Computed values

rev-vdW-DF2 run on Nb(CH2)(CH3) adsorbed on Si-terminated NbSi2(10-12) finished: shortest bond from adsorbate Nb to surface Si = 2.52 Å, shortest bond from adsorbate Nb to surface Nb = 3.14 Å, shortest bond from adsorbate C to surface Si = 1.89 Å, shortest bond from adsorbate C to surface Nb = 2.42 Å, longest Nb-C bond length within the adsorbate = 2.36 Å, Nb-H bond length within the adsorbate = 2.23 Å